DFT results

BeO₃Zn₂ in Cmc2₁ by PBEsol → lattice thermal conductivity (κxx + κyy + κzz)/3 at 300 K 19.42 W/(m·K), κl,avg (300 K, no isotope scattering) 20.61 W/(m·K)